gas-phase ligand exchange Al(CH3)2Cl + Si(CH3)3(N(CH3)2) → Al(N(CH3)2)(CH3)2 + SiCl(CH3)3 by ωB97X-D3(BJ) => entropy of the singlet transition state relative to the separated reactants at 298 K and 1 bar -227.2 J/(mol K), zero-point energy correction to the activation enthalpy from separated reactants (singlet pathway) 10.4 kJ/mol
gas-phase formation of Ga(CH₃O)₃ and CH₄ from Ga(CH₃O)₂(CH₃) and CH₃OH by protonolysis by ωB97X-D3(BJ) => entropy of the singlet transition state relative to the separated reactants at 298 K and 1 bar -164.5 J/(mol K), zero-point energy correction to the activation enthalpy from separated reactants (singlet pathway) -7.2 kJ/mol
the gas-phase abstraction Ru(cymene)(chd) + OH → Ru(cyclo[CH2CHCHCHCHCH])(cymene) + H2O, chd: 1,3-cyclohexadiene, cymene: p-cymene by ωB97X-D3(BJ) => activation entropy ΔS‡ at 298 K and 1 bar for the doublet pathway from isolated reactants -132.2 J/(mol K), zero-point energy correction to the activation enthalpy from separated reactants (doublet pathway) 1.3 kJ/mol
gas-phase formation of SiClF₃ and HCl from SiCl₂F₂ and HF by protonolysis by ωB97X-D3(BJ) => entropy of the singlet transition state relative to the separated reactants at 298 K and 1 bar -134.9 J/(mol K), zero-point energy correction to the activation enthalpy from separated reactants (singlet pathway) -3.3 kJ/mol
gas-phase abstraction Ir(ethylcyclopentadienyl)(CO)2 + OH → Ir(cyclo[C(CHCH₃)CHCHCHCH])(CO)₂ + H₂O by ωB97X-D3(BJ) => activation entropy ΔS‡ at 298 K and 1 bar for the doublet pathway from isolated reactants -144.1 J/(mol K), zero-point energy correction to the activation enthalpy from separated reactants (doublet pathway) -3.2 kJ/mol
gas-phase reaction TaCl4(NHMe) → TaHCl4 + HN=CH2 by PBE0-D3(BJ) (remark: not checked against measurements; the saddle lies below the separated products) => activation entropy ΔS‡ at T = 298 K and p = 1 bar for a single step -10 J/(mol K)
gas-phase ligand-exchange reaction NbI₅ + SiH(CH₃)₃ → NbHI₄ + SiI(CH₃)₃ by ωB97X-D3(BJ) => entropy of the singlet transition state relative to the separated reactants at 298 K and 1 bar -188.2 J/(mol K), zero-point energy correction to the activation enthalpy from separated reactants (singlet pathway) 3.1 kJ/mol
the gas-phase protolysis CrO2Cl2 + (CH3)2NNH2 → CrO2(CH3N(CH3)NH)Cl + HCl by ωB97X-D3(BJ) => entropy of the singlet transition state relative to the separated reactants at 298 K and 1 bar -191.1 J/(mol K), zero-point energy correction to the activation enthalpy from separated reactants (singlet pathway) 1.2 kJ/mol
the gas-phase protolysis Ru(C2H5)Cp(CO)2 + CH3CH2OH → Ru(CH3CH2O)Cp(CO)2 + C2H6 by ωB97X-D3(BJ) => entropy of the singlet transition state relative to the separated reactants at 298 K and 1 bar -174.5 J/(mol K), zero-point energy correction to the activation enthalpy from separated reactants (singlet pathway) -11.1 kJ/mol
gas-phase addition MoO2Cl2 + SiCl(CH3)3 → MoO(Si(CH3)3(O))Cl3 by ωB97X-D3(BJ) => entropy of the singlet transition state relative to the separated reactants at 298 K and 1 bar -180.9 J/(mol K), zero-point energy correction to the activation enthalpy from separated reactants (singlet pathway) 3.3 kJ/mol
gas-phase ligand transfer Sn(N(CH₃)₂)4 + BH₃ -> SnH(N(CH₃)₂)3 + BH₂N(CH₃)₂ by ωB97X-D3(BJ) => entropy of the singlet transition state relative to the separated reactants at 298 K and 1 bar -154.2 J/(mol K), zero-point energy correction to the activation enthalpy from separated reactants (singlet pathway) 13.9 kJ/mol
gas-phase ligand-exchange reaction Al(CH₃)₂Cl + SiCl(CH₃)₃ → Al(CH₃)Cl₂ + Si(CH₃)₄ by ωB97X-D3(BJ) => entropy of the singlet transition state relative to the separated reactants at 298 K and 1 bar -191.9 J/(mol K), zero-point energy correction to the activation enthalpy from separated reactants (singlet pathway) 7.7 kJ/mol
gas-phase ligand-exchange reaction SiBr₂(CH₃)₂ + Al(CH₃)₃ → SiBr(CH₃)₃ + Al(CH₃)₂Br by ωB97X-D3(BJ) => entropy of the singlet transition state relative to the separated reactants at 298 K and 1 bar -198.2 J/(mol K), zero-point energy correction to the activation enthalpy from separated reactants (singlet pathway) 10.4 kJ/mol
the gas-phase protolysis Al(CH3CH(CH3)O)(CH3)2 + CH3SH → Al(CH3S)(CH3)2 + CH3CH(CH3)OH by ωB97X-D3(BJ) => entropy of the singlet transition state relative to the separated reactants at 298 K and 1 bar -187.6 J/(mol K), zero-point energy correction to the activation enthalpy from separated reactants (singlet pathway) -0.7 kJ/mol
gas-phase protolysis Mo(N(CH3)2)4 + (CH3)2NNH2 → Mo(CH3N(CH3)NH)(N(CH3)2)3 + HN(CH3)2 by ωB97X-D3(BJ) => entropy of the singlet transition state relative to the separated reactants at 298 K and 1 bar -198.5 J/(mol K), zero-point energy correction to the activation enthalpy from separated reactants (singlet pathway) -2.3 kJ/mol
abstraction reaction SiBr₄ + GeH₃ → SiBr₃ + GeH₃Br in the gas phase by ωB97X-D3(BJ) => activation entropy ΔS‡ at 298 K and 1 bar for the doublet pathway from isolated reactants -128.3 J/(mol K), zero-point energy correction to the activation enthalpy from separated reactants (doublet pathway) 4.0 kJ/mol
(EtCp)Rh(CO)2 + HCl gas-phase protolysis to RhCl(CO)₂ + EtCpH, EtCpH: 1-ethylcyclopentadiene by ωB97X-D3(BJ) => entropy of the singlet transition state relative to the separated reactants at 298 K and 1 bar -146.4 J/(mol K), zero-point energy correction to the activation enthalpy from separated reactants (singlet pathway) -1.7 kJ/mol
the gas-phase ligand exchange Mo((CH3)3CN)2Cl2 + SiH3N(CH3)2 → Mo((CH3)3CN)2(N(CH3)2)Cl + SiH3Cl by ωB97X-D3(BJ) => entropy of the singlet transition state relative to the separated reactants at 298 K and 1 bar -197.6 J/(mol K), zero-point energy correction to the activation enthalpy from separated reactants (singlet pathway) 3.3 kJ/mol
bimolecular oxidative-addition reaction between Rh(CH₂CHCH₂)(CO)₂(g) and SiHCl₃(g) producing RhH(CH₂CHCH₂)(SiCl₃)(CO)₂(g) by ωB97X-D3(BJ) => entropy of the singlet transition state relative to the separated reactants at 298 K and 1 bar -178.8 J/(mol K), zero-point energy correction to the activation enthalpy from separated reactants (singlet pathway) 1.9 kJ/mol
gas-phase reaction of Al(CH₃CH(CH₃)O)(CH₃)₂ with N₂H₄ to form Al(CH₃CH(CH₃)O)(NH₂NH)(CH₃) and CH₄ by ωB97X-D3(BJ) => entropy of the singlet transition state relative to the separated reactants at 298 K and 1 bar -185.2 J/(mol K), zero-point energy correction to the activation enthalpy from separated reactants (singlet pathway) -4.5 kJ/mol
gas-phase reaction of ReCl₅ with HN(CH₃)₂ to form Re(N(CH₃)₂)Cl₄ by proton transfer and HCl elimination by ωB97X-D3(BJ) => triplet-path activation entropy from the free reactants (298 K, 1 bar) -167.9 J/(mol K), ΔZPVE from separated reactants to the transition state on the triplet PES -9.7 kJ/mol
gas-phase formation of SiI₂(OH)₂ and H₂ from SiHI₂OH and H₂O by protonolysis by ωB97X-D3(BJ) => entropy of the singlet transition state relative to the separated reactants at 298 K and 1 bar -156.5 J/(mol K), zero-point energy correction to the activation enthalpy from separated reactants (singlet pathway) 0.7 kJ/mol
gas-phase ligand-exchange reaction SiH₃N(CH₃)₂ + BBr₃ → SiH₂BrN(CH₃)₂ + BHBr₂ by ωB97X-D3(BJ) => entropy of the singlet transition state relative to the separated reactants at 298 K and 1 bar -185.3 J/(mol K), zero-point energy correction to the activation enthalpy from separated reactants (singlet pathway) 10.6 kJ/mol
gas-phase formation of W(CH₃O)(CH₃)₅ and CH₄ from W(CH₃)₆ and CH₃OH by protonolysis by ωB97X-D3(BJ) => entropy of the singlet transition state relative to the separated reactants at 298 K and 1 bar -191.8 J/(mol K), zero-point energy correction to the activation enthalpy from separated reactants (singlet pathway) 2.1 kJ/mol